Simulation summary

Task: estimate the r2SCAN+SOC result for the (110) surface of Ti2NbCN2 [I4mm] (4.3 Å film).
Answer: surface formation energy 1.6 J m-2

Q: What does PET-OMat-S (machine-learned potential) give for the (100) surface of MgZn2Se3 [I-4m2] (4.0 Å film)?
A: The surface formation energy is 0.3 J m-2.

Task: estimate the PBEsol+U result for half-Heusler lithium zinc arsenide(110) surface (t_film = 16.6 Å) (remark: doubtful: it includes the strain energy of another functional's geometry).
Answer: surface formation energy 0.6 J m-2

Q: What does PET-OMat-S (machine-learned potential) give for the (110) surface of MnRu2As [Fm-3m] (4.2 Å film)?
A: The surface formation energy is 1.5 J m-2.

Task: estimate the PBEsol result for IrFeYSi2(100) surface [I-4m2] (t_film = 4.0 Å).
Answer: surface formation energy 2.3 J m-2

Q: What does HSE06 give for the (100) surface of TaNb5W2 [I4/mmm] (6.9 Å film) (remark: doubtful: it includes the strain energy of another functional's geometry)?
A: The surface formation energy is 2.7 J m-2.

Q: What does HSE06 give for Ag2AuPt(010) surface [C2/m] (t_film = 7.1 Å) (remark: doubtful: it includes the strain energy of another functional's geometry)?
A: The surface formation energy is 1.1 J m-2.

Task: estimate the HSE06 result for the (101) surface of Rh2CuAl3 [P4/mmm] (11.2 Å film) (remark: doubtful: it includes the strain energy of another functional's geometry).
Answer: surface formation energy 2.4 J m-2